DFT results

Q: What does r2SCAN+rVV10 give for C10H14MgN4O8 in P-1?
A: The energy spacing of the two uppermost valence bands is 0.00 eV.

Task: estimate the DFT-r2SCAN result for Li2CrPoO6 in R3.
Answer: energy spacing of the two uppermost valence bands 0.44 eV

Q: What does r2SCAN+rVV10 give for C17H12N2 in P-1?
A: The energy spacing of the two uppermost valence bands is 0.03 eV.

Q: What does r2SCAN+rVV10 give for ordered CsI0.75Br0.25 in Cmmm?
A: The energy spacing of the two uppermost valence bands is 0.00 eV.

Task: estimate the r2SCAN+rVV10 result for NaIBr in C2/m.
Answer: energy spacing of the two uppermost valence bands 0.57 eV

Q: What does r2SCAN+rVV10 give for CsCl-type RbBr in Pm-3m?
A: The energy spacing of the two uppermost valence bands is 0.72 eV.

Q: What does r2SCAN+rVV10 give for FrTaCl6 (francium tantalum chloride) in C2/c?
A: The energy spacing of the two uppermost valence bands is 0.00 eV.

Q: What does DFT-r2SCAN give for SrHF in P4/nmm?
A: The energy spacing of the two uppermost valence bands is 2.12 eV.

Task: estimate the DFT-r2SCAN result for Li3NdTm2Se6 (lithium neodymium thulium selenide) in C2/m.
Answer: energy spacing of the two uppermost valence bands 0.03 eV

Q: What does r2SCAN+rVV10 give for Cs2CaGeBr6 in Fm-3m?
A: The energy spacing of the two uppermost valence bands is 0.71 eV.

Q: What does DFT-r2SCAN give for LiBaHf2F11 (lithium barium hafnium fluoride) in I4/m?
A: The energy spacing of the two uppermost valence bands is 0.00 eV.

Q: What does r2SCAN+rVV10 give for Rb2SmErS4 (rubidium samarium erbium sulfide) in P2/m?
A: The energy spacing of the two uppermost valence bands is 0.00 eV.

Q: What does r2SCAN+rVV10 give for PbHgI2 (lead mercury iodide) in R3m?
A: The energy spacing of the two uppermost valence bands is 1.24 eV.

Q: What does r2SCAN+rVV10 give for Ag3VSe3S in R3m?
A: The energy spacing of the two uppermost valence bands is 0.06 eV.

Q: What does DFT-r2SCAN give for CaP in P-6m2?
A: The energy spacing of the two uppermost valence bands is 0.00 eV.

Task: estimate the DFT-r2SCAN result for Ba3ThZr2O9 (barium thorium zirconium oxide) in P-3m1.
Answer: energy spacing of the two uppermost valence bands 0.03 eV

Q: What does r2SCAN+rVV10 give for CaPa2S6 in P-31m?
A: The energy spacing of the two uppermost valence bands is 0.00 eV.

Q: What does DFT-r2SCAN give for K4Be3O5 (potassium beryllium oxide) in C2/c?
A: The energy spacing of the two uppermost valence bands is 0.00 eV.

Q: What does r2SCAN+rVV10 give for C16H12O2 in P2_1?
A: The energy spacing of the two uppermost valence bands is 0.00 eV.

Q: What does DFT-r2SCAN give for Sc2PdPtSb2 (scandium palladium platinum antimonide) in Pm?
A: The energy spacing of the two uppermost valence bands is 0.00 eV.

Task: estimate the r2SCAN+rVV10 result for Fr2Pb2O3 (francium lead oxide) in I2_13.
Answer: energy spacing of the two uppermost valence bands 0.88 eV

Task: estimate the DFT-r2SCAN result for ordered RaZr0.5Ti0.5O3 in Fm-3m.
Answer: energy spacing of the two uppermost valence bands 0.00 eV

Task: estimate the DFT-r2SCAN result for Li3TaO4 (lithium tantalum oxide) in Pmn2_1.
Answer: energy spacing of the two uppermost valence bands 0.00 eV

Task: estimate the DFT-r2SCAN result for CaTeF6 in C2/m.
Answer: energy spacing of the two uppermost valence bands 2.68 eV

Task: estimate the r2SCAN+rVV10 result for C15H17N5O2 in P-1.
Answer: energy spacing of the two uppermost valence bands 0.09 eV

Task: estimate the DFT-r2SCAN result for pyrite FeS2 in Pa-3.
Answer: energy spacing of the two uppermost valence bands 0.00 eV

Q: What does r2SCAN+rVV10 give for C16H11AgF2N3O2P in P-1?
A: The energy spacing of the two uppermost valence bands is 0.28 eV.

Q: What does DFT-r2SCAN give for ZnSnF4 in P-1?
A: The energy spacing of the two uppermost valence bands is 1.14 eV.

Q: What does DFT-r2SCAN give for SrCa2(TeO3)3 in P2_1?
A: The energy spacing of the two uppermost valence bands is 0.13 eV.

Q: What does r2SCAN+rVV10 give for C13H13BrO3 in Cc?
A: The energy spacing of the two uppermost valence bands is 0.00 eV.

Q: What does r2SCAN+rVV10 give for Tl4Pm3ErS8 (thallium promethium erbium sulfide) in R-3m?
A: The energy spacing of the two uppermost valence bands is 0.64 eV.

Task: estimate the r2SCAN+rVV10 result for BaSc2Te4 (barium scandium telluride) in Cmcm.
Answer: energy spacing of the two uppermost valence bands 0.00 eV